ordered Mg0.5Zn0.5O in R3m, (0001) biaxial strain, ε = -1.2%
functional: DFT (r2SCAN)
remark: doubtful
direction-averaged hole mass m_h (harmonic mean): 0.844 m_e